Calculations on Ge5Si2C3 (Cm) (at 4 GPa) with r²SCAN yield a largest Ge–ligand distance in the first coordination shell of 2.825 Å and a volumetric change of -3.354 %.